GaAl4P2As3 (space group No. 160), neutral As on the Ga site (As_Ga), 70-atom cell, μ_i = μ_i(pure element) / PBEsol / defect formation enthalpy ΔH_f 2.1 eV
Sc3Rh2PdGa3 (space group No. 157), neutral Ga-site vacancy (V_Ga), 27-atom cell, μ_i = μ_i(pure element) / r2SCAN / defect formation enthalpy ΔH_f 2.0 eV
Sc10Ga3Bi3 (space group No. 189), neutral Sc self-interstitial (Sc_i), 32-atom cell, μ_i = μ_i(pure element) / r2SCAN+rVV10 / defect formation enthalpy ΔH_f 2.2 eV
WAs2 (tungsten diarsenide) (space group No. 12), neutral W self-interstitial (W_i), supercell size: 36 atoms, chemical potential limit: W-rich / PET-MAD-S 1.6 (machine-learned potential) / defect formation enthalpy ΔH_f 3.9 eV
ZnInGaSe3Te (space group No. 1), neutral Te on the Se site (Te_Se) (site 3 of 3), 35-atom cell, μ_i = μ_i(pure element) / r2SCAN / defect formation enthalpy ΔH_f 0.6 eV
Zr2Mo2C3 (space group No. 160), neutral Zr self-interstitial (Zr_i), 28-atom cell, μ_i = μ_i(pure element) / PBEsol / defect formation enthalpy ΔH_f 4.1 eV
GaB2P3 (space group Cm), neutral O interstitial, 24-atom cell, from the pure elements / PBEsol / defect formation enthalpy ΔH_f -1.7 eV
CuAsO4 (space group No. 15), neutral O-site vacancy (V_O) (site 1 of 2), 36-atom cell, μ_i = μ_i(pure element) / r2SCAN+D4 / defect formation enthalpy ΔH_f 2.1 eV
CaMg6VO8 (space group No. 123), neutral O-site vacancy (v_O) (next to 5 Mg and 1 V), 32-atom cell, μ_i = μ_i(pure element) / r2SCAN / defect formation enthalpy ΔH_f 6.8 eV
YbHg (space group No. 221), neutral Yb-site vacancy (V_Yb), supercell size: 32 atoms, chemical potential limit: Yb-rich / PBEsol / defect formation enthalpy ΔH_f 2.1 eV
Cd3Hg2Se2Te3 (space group Cm), neutral Se vacancy (next to 1 Cd and 3 Hg), 30-atom cell, from the pure elements / r2SCAN / defect formation enthalpy ΔH_f 1.5 eV
Mg2Cd3Se2Te3 (space group No. 44), neutral Te-site vacancy (V_Te) (next to 2 Cd and 2 Mg), 30-atom cell, μ_i = μ_i(pure element) / MS1 (remark: doubtful: it includes the strain energy of another functional's geometry) / defect formation enthalpy ΔH_f 2.9 eV
MgIn2Se4 (magnesium indium selenide) (space group No. 111), neutral In on the Mg site (In_Mg), 28-atom cell, μ_i = μ_i(pure element) / SevenNet-0 (machine-learned potential) / defect formation enthalpy ΔH_f 1.1 eV
Ca3TaN3 (space group No. 63), neutral Ta self-interstitial (Ta_i), 28-atom cell, μ_i = μ_i(pure element) / r2SCAN / defect formation enthalpy ΔH_f 5.5 eV
YIrInGa4 (space group No. 123), neutral Ir-site vacancy (V_Ir), 28-atom cell, μ_i = μ_i(pure element) / PBEsol / defect formation enthalpy ΔH_f 2.5 eV
PtAuAl4 (space group No. 123), neutral Au-site vacancy (V_Au), 24-atom cell, μ_i = μ_i(pure element) / MS-B86bl / defect formation enthalpy ΔH_f 3.1 eV
ScInN2 (space group C2/c), neutral Li interstitial, 32-atom cell, from the pure elements / PBEsol / defect formation enthalpy ΔH_f 3.0 eV
Ga8As3Sb5 (space group P1), neutral As vacancy (site 1 of 3), 32-atom cell, from the pure elements / r2SCAN / defect formation enthalpy ΔH_f 3.1 eV
MgLa2Sn9 (space group No. 123), neutral Mg on the Sn site (Mg_Sn) (site 2 of 4), 24-atom cell, μ_i = μ_i(pure element) / r2SCAN / defect formation enthalpy ΔH_f 0.1 eV
Sn4GeS4Se6 (space group No. 156), neutral S-site vacancy (V_S) (site 1 of 4), 45-atom cell, μ_i = μ_i(pure element) / r2SCAN+D3(BJ)-ATM (remark: doubtful: the cell, or its vacuum, may be too small for this result) / defect formation enthalpy ΔH_f -0.3 eV
HfIrRh2 (space group No. 123), neutral Hf-site vacancy (V_Hf), 32-atom cell, μ_i = μ_i(pure element) / LDA / defect formation enthalpy ΔH_f 6.2 eV
CaMg2Cu4 (space group No. 139), neutral Cu-site vacancy (V_Cu), 28-atom cell, μ_i = μ_i(pure element) / PET-OMAD-S (machine-learned potential) / defect formation enthalpy ΔH_f 0.6 eV
CoNi5Si6 (space group No. 25), neutral Si-site vacancy (V_Si) (site 4 of 6), 48-atom cell, μ_i = μ_i(pure element) / r2SCAN / defect formation enthalpy ΔH_f 1.6 eV
Ca4RhPd3 (space group No. 123), neutral Ca-site vacancy (V_Ca), 32-atom cell, μ_i = μ_i(pure element) / HSE06 (remark: doubtful: it includes the strain energy of another functional's geometry) / defect formation enthalpy ΔH_f 2.8 eV
Mn4CuAl5 (space group P4/mmm), neutral Al-on-Mn antisite (site 2 of 2), 40-atom cell, from the pure elements / PET-OMat-S (machine-learned potential) / defect formation enthalpy ΔH_f 0.6 eV
Cs2BaThS4 (space group No. 10), neutral S on the Th site (S_Th), 32-atom cell, μ_i = μ_i(pure element) / PET-OMat-S+D3(BJ) (machine-learned potential) / defect formation enthalpy ΔH_f 8.3 eV
Ca3YIn12 (space group No. 123), neutral Ca self-interstitial (Ca_i), 32-atom cell, μ_i = μ_i(pure element) / r2SCAN (remark: doubtful) / defect formation enthalpy ΔH_f 1.3 eV
In4Al2N5As (space group No. 8), neutral In-site vacancy (V_In) (site 1 of 4), 36-atom cell, μ_i = μ_i(pure element) / HSE06 (remark: doubtful: it includes the strain energy of another functional's geometry) / defect formation enthalpy ΔH_f 3.5 eV
Cu2Te (space group C2/m), neutral Te interstitial, 24-atom cell, Cu-rich / rVV10 / defect formation enthalpy ΔH_f 1.8 eV
Ti2NbMn3 (space group No. 123), neutral Nb on the Mn site (Nb_Mn) (next to 8 Ti), 24-atom cell, μ_i = μ_i(pure element) / r2SCAN / defect formation enthalpy ΔH_f 1.1 eV
Ti2TaW2N5 (space group No. 156), neutral W-site vacancy (V_W) (site 2 of 2), 40-atom cell, μ_i = μ_i(pure element) / PBEsol / defect formation enthalpy ΔH_f 0.4 eV
Pt2PdF9 (space group No. 150), neutral F-site vacancy (V_F) (next to 2 Pt), 36-atom cell, μ_i = μ_i(pure element) / PBEsol (remark: doubtful: a missing or small moment may come from starting with too little spin, or none) / defect formation enthalpy ΔH_f 2.7 eV